crystal & symmetry & case & functional & remark & result \\
\hline
a-In–Ga–Zn–O with cation ratio In:Ga:Zn = 1:4:1 & - & In atom (neighbours O at 2.03, 2.15, 2.16, 2.18, 2.32 and 2.34 Å; nearest metal Ga at 2.97 Å; 2.87 Å from the defect) at interstitial H (charge +1; as a hydroxyl; nearest metals Ga at 2.2 Å, Zn at 2.4 Å, Ga at 2.7 Å, In at 2.8 Å and In at 2.9 Å) & HSE06 ΔSCF on r²SCAN geometries & not checked against measurements; a learned potential made the glass; without the cell's charged background, about 0.2 eV higher per unit of positive charge & ΔE$_{B}$(In 3d) with respect to the pristine-film In average -0.01 eV \\
interstitial O in amorphous In-Ga oxide (In:Ga = 1:5) & - & at a site where it rests at charge 0 as a peroxide ion, with O bonded to Ga at 2.00 Å, Ga at 2.09 Å, and O bonded to Ga at 1.87 Å, Ga at 1.99 Å & r2SCAN & a learned potential made the glass; not checked against measurements, and a related check on crystals missed; one site in one model; includes a lasting rearrangement of the glass & (0/2-) transition level above the valence band 0.94 eV \\
amorphous SiO2 with 4.1 OH per nm² & - & band of the torsion of OH bonded to Si (one mode per cell) at the reacting site after the step O-H* + HfCl4 → O-HfCl3* + HCl, 1.5 nm² cell & rev-vdW-DF2 & not checked against measurements; one small patch, and a learned potential made the glass; the product may have lower forms; less sure, as it couples to atoms that were held & surface-normal component of the infrared intensity per cell 1.2 km/mol \\
hydroxylated m-ZrO$_{2}$($\bar{1}$11) at a bridging OH coverage of 4.5 nm⁻² & - & C atom (bonded to 3 H and N; one of 2 alike) of intact adsorbed HNMe2, coverage 0.75 per nm² & PBEsol ΔSCF on r²SCAN+rVV10 geometries & not checked against measurements & ΔBE(C 1s) relative to C bonded to 3 H and N in HNMe2(g) -0.84 eV \\
α-Al$_{2}$O$_{3}$ & No. 167 & $\mathrm{Ru_{Al}}$ defect, charge -2, spin 1/2, about C1 symmetry, nucleus: O with 4 Al at 1.84 to 2.02 Å, 4.77 Å from the atom with the most spin & PBEsol on HSE06 geometries & this charge is never the stable one & isotropic ¹⁷O hyperfine constant A$_{iso}$ -14.0 MHz; anisotropic part b of the ¹⁷O hyperfine interaction (A∥ = a$_{iso}$ + 2b) -0.83 MHz; ¹⁷O C$_{Q}$ 3.25 MHz; net spin within the atom's Voronoi cell 0.007 electrons \\
InAs & F-43m & in compression along [111], other stresses relaxed & HSE06 on r²SCAN geometries & not checked against measurements; in r2SCAN an instability sets in before the peak & compressive σ$_{ideal}$ (est. at r2SCAN ε$_{peak}$) 15.0 GPa \\
dissociation of adsorbed SiHCl$_{3}$ into SiHCl$_{2}$* and Cl* on Si-terminated CoSi$_{2}$(111) bearing 1.8 PF$_{3}$ per nm² & - & 1.12 nm² cell & harmonic transition-state theory on rev-vdW-DF2 & this method missed its lab check on clean surfaces' barriers & log10 of the forward rate constant in s⁻¹ at 200 °C -0.1; log10 of the forward rate constant in s⁻¹ at 300 °C 2.1; log10 of the forward rate constant in s⁻¹ at 400 °C 3.6; log10 of the site-normalized backward rate constant in s⁻¹ at unit coverages, 300 °C -2.8; log10 of the reactive uptake coefficient at 300 °C, excluding site blocking by the layer -10.0 \\
hydroxylated monoclinic HfO2(-111), with 2.3 terminal OH, 2.3 bridging OH and 2.3 H2O per nm² & - & C atom (bonded to O and 2 C; one of 2 alike) of intact adsorbed acetylacetone (enol), coverage 0.76 per nm² & HSE06 ΔSCF on r²SCAN+rVV10 geometries & not checked against measurements; at best metastable, as a reacted form is lower; less sure, as electrons probably drifted into a level that the hole pulls down & core-level C 1s binding-energy shift relative to C bonded to O and 2 C in gaseous Hacac, C-O 1.25 Å, C-C 1.43 to 1.50 Å 0.12 eV \\
Hf$_{0.5}$Zr$_{0.5}$O$_{2}$ in the centrosymmetric orthorhombic Pbcn structure with scandium substituting for 6.25% of the cations and hydrogen for 3.12% of the anions & - & stress-free, one quasi-random Hf15Zr15Sc2O62H2 cell & r²SCAN+rVV10 & not checked against measurements & energy above the polar orthorhombic phase (Pca2_1) 101.8 meV per formula unit \\
C-type Y$_{2}$O$_{3}$ & - & $\mathrm{Si_{Y}}$ defect, charge 0, spin 1/2, on the Y site with 6 O at a mean 2.28 Å, about C1 symmetry, nucleus: O with 4 Y at 2.23 to 2.30 Å, 4.26 Å from the atom with the most spin, mean of 2 alike & HSE06 & this charge is never the stable one & ¹⁷O HFC principal value A$_{ii}$ (lowest in magnitude) -14.0 MHz; intermediate-magnitude principal value of the ¹⁷O hyperfine tensor -14.6 MHz; principal component of A(¹⁷O) with the largest absolute value -24.3 MHz; core correction A$_{1c}$ to the ¹⁷O Fermi-contact hyperfine coupling 2.03 MHz \\
bare hexagonal La$_{2}$O$_{3}$(0001) & - & band of the rock of CH3 bonded to N (mixed with the N-C stretch of CH3 bonded to N; the highest in wavenumber of 4 such; one mode per cell) at the reacting site after the step SiMe3(NMe2) → SiMe3* + NMe2*, 1.2 nm² cell & PBEsol & such values missed their lab check in r2SCAN+rVV10; the product may have lower forms & harmonic wavenumber 1138 cm⁻¹ \\
PtSi & No. 62 & freestanding (100) thin film (t = 1.68 nm), 24 atomic layers, both faces Si-terminated and cut 0.96 Å above the next Pt layer & r2SCAN & this method missed its lab check on elements' work functions & work function 5.08 eV \\